Calculated properties

Ti2SSe3 in P-1; r2SCAN+rVV10 (remark: without LO-TO splitting); maximum zone-center phonon frequency (no LO-TO splitting) 353 cm-1
HfNbCu in P4/nmm, using the HfMoCu cell parameters; PBEsol (remark: without LO-TO splitting); maximum zone-center phonon frequency (no LO-TO splitting) 247 cm-1